Q: What does DFT (r2SCAN) give for HfFeRu2 in Fm-3m, cubic?
A: The calculated band gap is 0.00 eV.

Q: What does DFT (r2SCAN) give for monoclinic Ac$_3$Cu$_2$Ge$_4$ (310) in C2/m?
A: The surface energy is 0.93 J/m².

Q: What does DFT (r2SCAN) give for tetragonal BaNiSn$_3$ in I4mm?
A: The resistivity at 300 K is 20.6 μΩ cm.

Task: estimate the DFT (r2SCAN) result for K3HTe in Pm-3m.
Answer: volume 30.4 Å³ per atom

Task: estimate the DFT (r2SCAN) result for hexagonal HfBeSi in P6$_3$/mmc.
Answer: formation energy -0.68 eV per atom

Task: estimate the r2SCAN, Reuss's bound at 300 K result for cubic Zr$_4$Ni$_4$Pb$_3$Bi in P$\bar{4}$3m.
Answer: Reuss bulk modulus at 300 K by r2SCAN 117 GPa

Q: What does r2SCAN+rVV10 give for tetragonal BiTe$_2$ in P4/nmm?
A: The volume is 31.2 Å³ per atom.

Task: estimate the hybrid DFT (HSE06) result for cubic LiTl$_2$YF$_6$ in Fm$\bar{3}$m.
Answer: calculated band gap 5.49 eV

Q: What does a learned potential, harmonic, on a structure that the potential relaxed and DFT didn't give for orthorhombic Co$_2$NiBe$_2$Si in Cmcm (element: Ni)?
A: The lowest optical phonon at Γ (negative if imaginary) by a learned potential is 177 cm⁻¹, the highest phonon at Γ without the LO shift by a learned potential is 494 cm⁻¹, the lowest phonon among the waves that double the cell (negative if imaginary) by a learned potential is 104 cm⁻¹, the most imaginary phonon (negative, or 0 if there is none) by a learned potential is 0 cm⁻¹, the top of the phonon spectrum by a learned potential is 514 cm⁻¹ and the mean phonon frequency by a learned potential is 327 cm⁻¹.

Q: What does DFT (r2SCAN) give for rhombohedral NbPt$_2$Sn$_2$ in R3m?
A: The volume is 23.7 Å³ per atom.

Q: What does a calculation of effective masses (r2SCAN on HSE06's structure, without spin-orbit coupling) give for trigonal CaZnPH in P3m1?
A: The hole mass in the lightest direction is 0.44 mₑ, the hole mass in the heaviest direction is 0.47 mₑ, the holes' distance to the next band at their edge is 0.41 eV, the electrons' least distance to the next band, among the states near their edge is 1.17 eV and the holes' least distance to the next band, among the states near their edge is 0.33 eV.

Q: What does DFT (r2SCAN) give for tetragonal NaBaLuF$_6$ in I$\bar{4}$?
A: The net magnetic moment is 0.00 μB per atom.

Task: estimate the DFT (r2SCAN) result for monoclinic MoTcCoP$_4$ in Cm.
Answer: net magnetic moment 0.00 μB per atom

Task: estimate the DFT (r2SCAN) result for MoTeO6 in Pc.
Answer: density 5.50 g/cm³, energy above competing phases 26 meV/atom and cohesive energy 4.59 eV/atom

Q: What does DFT (r2SCAN) give for orthorhombic Pb$_2$GeS$_4$ in Ibam?
A: The formation energy is -0.50 eV per atom.

Task: estimate the DFT (r2SCAN) result for KCuHfTeS2 in Cmcm.
Answer: formation energy -1.25 eV per atom